r²SCAN+rVV10 on r²SCAN geometries gives an extra Sn atom in hydrogenated amorphous silicon carbonitride (SiCN:H) with 21% H (charge 0, mean over cells' lowest sites) (remark: not checked against measurements; the glass is a bond-switching model; the guest binds to a flaw of the glass in some cells; the glass settled further in some cells) a heat of solution relative to bulk Sn of 0.67 eV and a solution energy relative to a free Sn atom of -2.72 eV.
rev-vdW-DF2 gives the reaction Rh(hfac)(CO)2* → Rh(CO)2* + hfac* on Rh(100) (hfac: hexafluoroacetylacetonate) (remark: this method missed its lab check; the saddle has no imaginary mode on a rigid slab; the barrier may be too low, as DFT didn't follow the whole path) a forward activation barrier from the adsorbed reactant of 0.91 eV and an E$_{TS}$ − E(gas-phase reactant) of -3.35 eV.
collision-limit rate theory on r²SCAN-D4//ωB97X-D3(BJ) gives the gas-phase ligand exchange Al(CH3CH(CH3)O)(CH3)2 + In(CH3)3 → Al(CH3)3 + In(CH3CH(CH3)O)(CH3)2 (remark: not checked against measurements; no saddle was found, and the real rate may be far lower) a log10 of the upper-bound bimolecular rate constant in cm³/(molecule·s) at 100 °C (high-pressure limit) of -20.3, a log10 of the upper-bound bimolecular rate constant in cm³/(molecule·s) at 200 °C (high-pressure limit) of -18.2, a log10 of the upper-bound bimolecular rate constant in cm³/(molecule·s) at 300 °C (high-pressure limit) of -16.8 and a log10 of the upper-bound bimolecular rate constant in cm³/(molecule·s) at 400 °C (high-pressure limit) of -15.8.
harmonic transition-state theory on rev-vdW-DF2 gives the reaction Ru(CO)4* → Ru(CO)3* + CO* on Al-terminated RuAl(100) precovered with 13.0 H per nm² (1.07 nm² cell) (remark: this method missed its lab check on clean surfaces' barriers; the layer rearranges into a higher form than its reference, and a lower one may exist; it may split as it lands; the saddle has no imaginary mode on a rigid slab; may be too fast, as any rise to the separated fragments isn't counted) a log10 of the rate constant of the forward reaction in s⁻¹ at 200 °C of 11.8, a log10 of the rate constant of the forward reaction in s⁻¹ at 300 °C of 11.9 and a log10 of the rate constant of the forward reaction in s⁻¹ at 400 °C of 12.0.